GeCu2O4 (space group I-42m) by PBE -> formation energy per atom -0.89 eV per atom